First-principles data

compound	system	functional	remark	result
clean copper (111) surface	reaction RuO4 → RuO3* + O* at a full inhibitor layer of butylamine (bound by BuNH2 → C4H10N* + ½ H2; 6.1 per nm²), less one molecule per cell,, at a gas pressure of 10 Pa, in a 1.48 nm² simulation cell	transition-state theory on r2SCAN+rVV10	not checked against measurements; from a constrained structure, not a true saddle; with estimated vibrations	Arrhenius activation energy of the reaction from the adsorbed state (250 °C) 0.54 eV; log10 of the prefactor of the reaction from the adsorbed state in s⁻¹ (250 °C) 13.2; log10 of the rate constant of the reaction from the adsorbed state in s⁻¹ (250 °C) 8.0; log10 of the reverse rate constant in s⁻¹ (250 °C) 12.6; log10 of the forward rate per site in s⁻¹, ignoring the reverse reaction (250 °C) 4.3
OH-terminated amorphous SiO<sub>2</sub> (4.1 OH nm⁻²)	reaction O-H* + Hf(NMe2)4 → O-Hf(NMe2)3* + HNMe2 (Hf(NMe2)4 = tetrakis(dimethylamido)hafnium) at a full inhibitor layer of trimethoxy(propyl)silane (bound by Si(nPr)(OMe)3 + H* → SiC5H13O2* + CH4O; 2.8 per nm²), at a gas pressure of 10 Pa, in a 1.45 nm² simulation cell	transition-state theory on ωB97M-V//r2SCAN+rVV10	not checked against measurements; from a constrained structure, not a true saddle; one patch of a glass that a learned potential made; the slab has a lower form; with estimated vibrations	Arrhenius activation energy of the reaction from the adsorbed state (250 °C) 1.85 eV; log10 of the rate constant of the reaction from the adsorbed state in s⁻¹ (250 °C) -8.0; log10 of the reaction probability per collision (250 °C) -20.8
amorphous Si<sub>3</sub>N<sub>4</sub> with 4.3 NH<sub>2</sub> and 4.3 NH per 100 Å² of surface	reaction Ru(chd)(CO)3 → Ru(chd)(CO)2* + CO (Ru(chd)(CO)3 = tricarbonyl(1,3-cyclohexadiene)ruthenium), at a gas pressure of 10 Pa, in a 1.16 nm² simulation cell	transition-state theory on HSE06-D3(BJ)//r2SCAN+rVV10	r2SCAN+rVV10 missed its lab check on sticking probabilities; its edge-sharing tetrahedra may be unusually reactive; one patch of a glass that a learned potential made; the slab has a lower form	Arrhenius activation energy of the reaction from the adsorbed state (250 °C) 1.68 eV; log10 of the rate constant of the reaction from the adsorbed state in s⁻¹ (250 °C) -3.0; log10 of the reverse rate constant in s⁻¹ (250 °C) 4.9; log10 of the reaction probability per collision (250 °C) -13.2
OH-terminated amorphous HfO<sub>2</sub> (6.7 OH nm⁻²)	reaction O-H* + Hf(NEtMe)4 → O-Hf(NEtMe)3* + HNEtMe (Hf(NEtMe)4 = tetrakis(ethylmethylamido)hafnium) at a full inhibitor layer of bis(dimethylamino)dimethylsilane (bound by SiMe2(NMe2)2 + H* → SiC4H12N* + C2H7N; 1.7 per nm²), at a gas pressure of 10 Pa, in a 1.19 nm² simulation cell	transition-state theory on rev-vdW-DF2//r2SCAN+rVV10	not checked against measurements; a surface atom is drawn up, over an unknown barrier; an unconfirmed saddle; one patch of a glass that a learned potential made; with estimated vibrations	Arrhenius activation energy of the reaction from the adsorbed state (250 °C) 1.81 eV; log10 of the rate constant of the reaction from the adsorbed state in s⁻¹ (250 °C) -6.4; log10 of the reverse rate constant in s⁻¹ (250 °C) 3.7; log10 of the reaction probability per collision (250 °C) -19.8
clean ruthenium (0001) surface	reaction Hf(NMe2)4 → C8H23HfN4* + H* (by C-H scission; Hf(NMe2)4 = tetrakis(dimethylamido)hafnium) at a full inhibitor layer of CF3COOH (bound by CF3COOH → C2O2F3* + ½ H2; 6.3 per nm²), less one molecule per cell,, at a gas pressure of 10 Pa, in a 1.57 nm² simulation cell	transition-state theory on optB88-vdW//r2SCAN+rVV10	not checked against measurements; the adsorbed precursor is ionized, so this holds only at about one per cell; with estimated vibrations	Arrhenius activation energy of the reaction from the adsorbed state (250 °C) 1.04 eV; log10 of the rate constant of the reaction from the adsorbed state in s⁻¹ (250 °C) -1.4
clean tungsten (110) surface	reaction Hf(NEtMe)4 → C12H31HfN4* + H* (by C-H scission; Hf(NEtMe)4 = tetrakis(ethylmethylamido)hafnium) at a full inhibitor layer of butanal (bound by butanal → C4H7O* + ½ H2; 4.0 per nm²), at a gas pressure of 10 Pa, in a 1.48 nm² simulation cell	transition-state theory on rev-vdW-DF2//r2SCAN+rVV10	not checked against measurements; an unconfirmed saddle; with estimated vibrations	Arrhenius activation energy of the reaction from the adsorbed state (250 °C) 1.88 eV; log10 of the rate constant of the reaction from the adsorbed state in s⁻¹ (250 °C) -8.7; log10 of the reverse rate constant in s⁻¹ (250 °C) 8.3; log10 of the reaction probability per collision (250 °C) -24.7
amorphous Al<sub>2</sub>O<sub>3</sub> with 7.2 OH per nm², carrying the product of O-H* + MoOCl<sub>4</sub> → O-MoOCl<sub>3</sub>* + HCl	reaction MoOCl3* + H2 → MoHOCl2* + HCl, at a gas pressure of 10 Pa, in a 1.11 nm² simulation cell	transition-state theory on r2SCAN+rVV10	not checked against measurements; one patch of a glass that a learned potential made; the slab has a lower form	Arrhenius activation energy of the reaction from the adsorbed state (250 °C) 1.04 eV; log10 of the prefactor of the reaction from the adsorbed state in s⁻¹ (250 °C) 11.1; log10 of the rate constant of the reaction from the adsorbed state in s⁻¹ (250 °C) 1.1; log10 of the reverse rate constant in s⁻¹ (250 °C) 9.7; Arrhenius activation energy of desorption of the gaseous product (250 °C) 0.34 eV; log10 of the prefactor of desorption of the gaseous product in s⁻¹ (250 °C) 15.4
disordered RuO<sub>2</sub> layer on Ru(0001), with 3.8 OH per nm² (a model of ruthenium's native oxide)	reaction O-[C3H9Si]* + MoCl5 → O-MoCl4* + [C3H9Si]Cl at a full inhibitor layer of (dimethylamino)trimethylsilane (bound by SiMe3(NMe2) + H* → SiC3H9* + C2H7N; 2.5 per nm²), at a gas pressure of 10 Pa, in a 1.57 nm² simulation cell	transition-state theory on r2SCAN+rVV10	not checked against measurements; from a constrained structure, not a true saddle; one patch of a glass that a learned potential made; other bonds change too; with estimated vibrations	Arrhenius activation energy of the reaction from the adsorbed state (400 °C) 2.03 eV; log10 of the prefactor of the reaction from the adsorbed state in s⁻¹ (400 °C) 11.0; log10 of the rate constant of the reaction from the adsorbed state in s⁻¹ (400 °C) -4.2; log10 of the reverse rate constant in s⁻¹ (400 °C) -11.4; log10 of the reaction probability per collision (400 °C) -16.8
bare TiN(100)	reaction IiPr → C9H15N2* + H* (by C-H scission, on the surface's metal atoms; IiPr = 1,3-diisopropylimidazol-2-ylidene), 1.16 nm² cell, gas at 10 Pa	transition-state theory on r2SCAN+rVV10	this method missed its lab check on sticking probabilities; crowded by its periodic images	Arrhenius activation energy of the reaction from the adsorbed state (250 °C) 1.55 eV; log10 of the prefactor of the reaction from the adsorbed state in s⁻¹ (250 °C) 12.2; log10 of the rate constant of the reaction from the adsorbed state in s⁻¹ (250 °C) -2.7
amorphous Ta2O5 with 4.7 OH per nm²	reaction O-H* + HfCpCl3 → O-Hf(C5H5)Cl2* + HCl (HfCpCl3 = trichloro(cyclopentadienyl)hafnium), 1.27 nm² cell, gas at 10 Pa	transition-state theory on rev-vdW-DF2//r2SCAN+rVV10	this method missed its lab check on sticking probabilities; includes a surface proton's move; one patch of a glass that a learned potential made; other bonds change too; the slab has a lower form; with estimated vibrations	Arrhenius activation energy of the reaction from the adsorbed state (250 °C) 0.78 eV; log10 of the rate constant of the reaction from the adsorbed state in s⁻¹ (250 °C) 5.1
H-capped silicon (100)-(2×1) surface, one H on each atom of the dimers	reaction Si-H* + Ru(C6H6)(chd) → Si-Ru(C6H6)(chd·H)* (Ru(C6H6)(chd) = (benzene)(1,3-cyclohexadiene)ruthenium), at a gas pressure of 10 Pa, in a 1.18 nm² simulation cell	transition-state theory on HSE06-D3(BJ)//r2SCAN+rVV10	r2SCAN+rVV10 missed its lab check on sticking probabilities; a lower path may exist; with estimated vibrations	Arrhenius activation energy of the reaction from the adsorbed state (250 °C) 1.31 eV; log10 of the rate constant of the reaction from the adsorbed state in s⁻¹ (250 °C) -0.3; log10 of the reverse rate constant in s⁻¹ (250 °C) 1.0; log10 of the forward rate per site in s⁻¹, ignoring the reverse reaction (250 °C) -7.6